DFT results

monoclinic HfO2 [P21/c], F on O's site next to interstitial N, charge +1, spin 1/2, on the O site with 3 Hf at a mean 2.08 Å, about C1 symmetry, nucleus: Hf with 7 O at 2.07 to 2.29 Å and 1 N at 2.27 Å, 2.27 Å from the atom with the most spin | r2SCAN on HSE06 geometries (remark: this charge is never the stable one; the isotropic part lacks core polarization) | ¹⁷⁷Hf Fermi contact hyperfine interaction: -12.6 MHz | axial hyperfine constant b of hafnium-177 with A∥ = a + 2b: -0.30 MHz